Simulation summary

compound	system	theory	remark	result
clean Ru(0001)	bis(ethylcyclopentadienyl)ruthenium adsorbed on a full inhibitor layer of (tert-butyl)(dimethylamino)dimethylsilane (bound by SiMe2(tBu)(NMe2) → SiC8H20N* + ½ H2; 1.9 per nm²), less one molecule per cell,, 1.57 nm² supercell	optB88-vdW//r²SCAN+rVV10	not checked against measurements; the inhibitors move aside, over an unknown barrier	adsorption energy for molecular (undissociated) adsorption, negative if favorable -1.52 eV
amorphous SiO2 surface bearing 4.1 OH groups per nm²	reaction O-H* + Ru(EtCp)2 → O-Ru(EtCp)* + EtCpH (Ru(EtCp)2 = bis(ethylcyclopentadienyl)ruthenium) at a full inhibitor layer of (tert-butyl)(dimethylamino)dimethylsilane (bound by SiMe2(tBu)(NMe2) + H* → SiC6H15* + C2H7N; 2.1 per nm²), 1.45 nm² supercell	HSE06-D3(BJ)//r²SCAN+rVV10	not checked against measurements; one patch of a glass that a learned potential made; the slab has a lower form	ΔE_rxn (separated reactants → adsorbed products) 1.83 eV
hydroxylated (-111) surface of monoclinic HfO2 with terminal and bridging OH coverages of 2.3 and 2.3 nm⁻², respectively	reaction MoO2Cl2 → MoO2Cl* + Cl* at a full inhibitor layer of (dimethylamino)trimethylsilane (bound by SiMe3(NMe2) + H* → SiC3H9* + C2H7N; 3.1 per nm²), lateral cell area 1.31 nm², under 10 Pa of gas	transition-state theory on r²SCAN+rVV10	not checked against measurements; from a constrained structure, not a true saddle; in the adsorbed product the ligand only bridges to the surface; the product can fall back, so it assumes a further step that takes 1 s; the top may be a constrained point on the way into the layer; the top of the way in, as none of the reaction's own was located; with estimated vibrations	common logarithm of the net per-site reaction rate in s⁻¹ at 250 °C, competition from other reactions ignored -6.6; common logarithm of the net per-site reaction rate in s⁻¹ at 400 °C, competition from other reactions ignored -8.1; common logarithm of the net per-site reaction rate in s⁻¹ at 550 °C, competition from other reactions ignored -9.0
bare Cu(111)	reaction Co(CO)3(NO) → Co(CO)2(NO)* + CO* at a full inhibitor layer of aniline (bound by aniline → C6H6N* + ½ H2; 5.4 per nm²), less one molecule per cell,, 1.48 nm² cell, gas at 10 Pa	transition-state theory on r²SCAN+rVV10	not checked against measurements; the top may be a constrained point on the way into the layer; with estimated vibrations	Arrhenius activation energy at 250 °C, relative to the adsorbed state 1.16 eV; log10 of the pre-exponential factor for the reaction from the adsorbed state in s⁻¹ at 250 °C 12.5; log10 k_fwd (k_fwd in s⁻¹, adsorbed reactant) at 250 °C 1.4; log kb (base 10, backward reaction, s⁻¹) at 250 °C 10.3; log10 of forward reaction events per site per second at 250 °C, disregarding the reverse reaction -9.7